Compound, Space group, Case, Functional, Remark, Result
Cu3Sn, P63/mmc, -, LDA, -, density of states N(E) averaged over approximately E_F ± 0.4 eV 0.253 states/eV per atom
AgCuNiSn, #6, "In-for-Ag substitution (In_Ag) (next to 2 Ag, 2 Cu, 4 Ni and 4 Sn), 25% In", r2SCAN, -, density of states N(E) averaged over approximately E_F ± 0.4 eV 0.396 states/eV per atom
NbW2Mo, C2/m, "neutral W vacancy, 32-atom cell", LDA, -, density of states N(E) averaged over approximately E_F ± 0.4 eV 0.611 states/eV per atom
Bi2FeRuO6, #146, -, r2SCAN, -, density of states N(E) averaged over approximately E_F ± 0.4 eV 0.502 states/eV per atom; degree of spin polarisation around E_F -9.45 %; largest atomic spin magnetic moment 3.933 μ_B
ordered Ti2In0.5Al0.5C, #187, "neutral vacancy on the Al sublattice (V_Al), under -1.5% of biaxial strain in the (0001) plane, 32-atom cell", LDA, -, density of states N(E) averaged over approximately E_F ± 0.4 eV 0.519 states/eV per atom
Fe6As2P, #174, -, revPBE, -, density of states N(E) averaged over approximately E_F ± 0.4 eV 0.941 states/eV per atom; degree of spin polarisation around E_F -60.72 %; largest atomic spin magnetic moment 2.269 μ_B
Si4GeC3, #215, -, r2SCAN+rVV10, doubtful, density of states N(E) averaged over approximately E_F ± 0.4 eV 0.077 states/eV per atom
Ti4AlGeC2, #187, "Hg-for-Al substitution (Hg_Al), under -1.2% of biaxial strain in the (0001) plane (on the ordered crystal's own axes), 1 in 4", LDA, -, density of states N(E) averaged over approximately E_F ± 0.4 eV 0.419 states/eV per atom
ordered W0.75Mo0.25Ge0.25Si1.75, #6, -, PBEsol, -, density of states N(E) averaged over approximately E_F ± 0.4 eV 0.141 states/eV per atom
RuNi, #166, -, PBEsol, -, density of states N(E) averaged over approximately E_F ± 0.4 eV 1.484 states/eV per atom
SRO, #63, -, PBEsol, -, density of states N(E) averaged over approximately E_F ± 0.4 eV 0.646 states/eV per atom
Ti8C5, #166, -, BLYP, -, density of states N(E) averaged over approximately E_F ± 0.4 eV 0.534 states/eV per atom
MgScB4, #47, -, PBE, -, density of states N(E) averaged over approximately E_F ± 0.4 eV 0.192 states/eV per atom
TaWS4, P-6m2, "neutral W vacancy, 24-atom cell", vdW-DF, -, density of states N(E) averaged over approximately E_F ± 0.4 eV 0.638 states/eV per atom
La9Pd5Pt, #1, -, r2SCAN, -, density of states N(E) averaged over approximately E_F ± 0.4 eV 0.974 states/eV per atom; excess enthalpy over a mechanical mixture of R-3 La3Pt2 and R-3 La3Pd2 -1.369 meV per atom
Nb2MoN3, #63, "neutral vacancy on the Nb sublattice (V_Nb), 36-atom cell", PBE, -, density of states N(E) averaged over approximately E_F ± 0.4 eV 0.261 states/eV per atom
Hf12CoAgBi4, #189, -, WC, -, density of states N(E) averaged over approximately E_F ± 0.4 eV 0.603 states/eV per atom
TiSnSe4, #164, "Sb-for-Se substitution (Sb_Se) (next to 3 Ti), 1 in 16", vdW-DF-cx, -, density of states N(E) averaged over approximately E_F ± 0.4 eV 0.326 states/eV per atom
TaV4Mo, F-43m, "neutral B interstitial, 24-atom cell", PBE, -, density of states N(E) averaged over approximately E_F ± 0.4 eV 0.728 states/eV per atom
Ga3NAs2, P3m1, "Si substituting for As (site 2 of 2), 1 in 8", PBEsol, -, density of states N(E) averaged over approximately E_F ± 0.4 eV 0.137 states/eV per atom
Cr5P4I4, #156, -, PBEsol, -, density of states N(E) averaged over approximately E_F ± 0.4 eV 0.344 states/eV per atom; degree of spin polarisation around E_F 32.96 %; largest atomic spin magnetic moment 2.469 μ_B
Sr2ZrRuO6, I4/m, -, LDA, -, density of states N(E) averaged over approximately E_F ± 0.4 eV 0.331 states/eV per atom; degree of spin polarisation around E_F -42.43 %; largest atomic spin magnetic moment 1.310 μ_B
TaSiC2, #186, "neutral antisite Si on the Ta sublattice (Si_Ta), 32-atom cell", PBEsol, -, density of states N(E) averaged over approximately E_F ± 0.4 eV 0.322 states/eV per atom
La3InC, Pm-3m, "neutral In vacancy, 40-atom cell", PBE, -, density of states N(E) averaged over approximately E_F ± 0.4 eV 0.791 states/eV per atom